First-principles data

HfSiC2 in Pmc21, -1.2% biaxial strain in the (001) plane by HSE06 hybrid DFT -> computed minimum direct energy gap 1.078 eV, strain energy per atom 4.060 meV per atom, mean in-plane stress (negative in compression) -4.139 GPa
CN$_2$O$_2$Y$_2$ in P$\bar{3}$m1 by DFT-LDA -> computed minimum direct energy gap 3.819 eV